First-principles data

Hf3Pd3BiSb2 [P-62m] was studied in LAK (remark: doubtful: it includes the strain energy of another functional's geometry), where its energy of mixing from HfPdSb and HfPdBi in the P-62m structure equals -23.50 meV/atom.